{"compound": "GeSi₅", "space_group": "Imm2", "system": "uniaxial strain ε = -1.5% along [010]", "method": "GFN1-xTB (tight binding)", "energy relative to the unstrained cell [meV/atom]": 1.911, "uniaxial stress, positive in tension [GPa]": -1.833}
{"compound": "Ca6SnSe2S6", "space_group": "Fm-3m", "method": "TPSS", "hole mass (harmonic mean over directions) [m_e]": 0.538}
{"compound": "YSF", "space_group": "Pnma", "system": "-1% biaxial strain in the (001) plane", "method": "r²SCAN", "static permittivity": 11.1}
{"compound": "Sc2Pt3Zn", "space_group": "P-3m1", "method": "HSE06", "theoretical band gap [eV]": 0.00}